DD-PBE0 on HSE06 geometries run on C in Fd-3m, S on C's site, charge +1, spin 1/2, about C3v symmetry, nucleus: C with 4 C at 1.53 to 1.56 Å, 2.45 Å from the atom with the most spin, mean of 3 alike finished: A_iso(¹³C) = 39.6 MHz, axial component b of the carbon-13 hyperfine tensor (A∥ = a + 2b) = 1.13 MHz, spin density integrated over the atom's Voronoi cell = 0.027 electrons
DD-PBE0 on HSE06 geometries run on 4H-silicon carbide, (Ti(Si) + Oᵢ) complex, 4H polytype, charge -1, spin 1/2, on the quasi-cubic site of Si, about Cs symmetry, nucleus: C with 4 Si at 1.86 to 1.90 Å, 4.68 Å from the atom with the most spin, mean of 2 alike (remark: this charge is never the stable one; sensitive to the k-mesh) finished: A_iso(¹³C) = 24.0 MHz, axial component b of the carbon-13 hyperfine tensor (A∥ = a + 2b) = 0.86 MHz, spin density integrated over the atom's Voronoi cell = 0.011 electrons